DFT results

Q: What does transition-state theory on optB88-vdW//r²SCAN+rVV10 give for MoF6 adsorbed on a full inhibitor layer of butylphosphonic acid (bound by BuPO3H2 + OH* → PC4H10O3* + H2O; 3.4 per nm²), less one molecule per cell, on amorphous SiO2 with 4.1×10¹⁴ OH/cm² (1.45 nm² cell) (remark: not checked against measurements; one patch of a glass that a learned potential made; the slab has a lower form; with estimated vibrations)?
A: The Arrhenius activation energy of molecular desorption (400 °C) is 1.04 eV, the log10 of the rate constant of molecular desorption in s⁻¹ (250 °C) is 8.0, the log10 of the rate constant of molecular desorption in s⁻¹ (400 °C) is 10.3 and the log10 of the rate constant of molecular desorption in s⁻¹ (550 °C) is 11.7.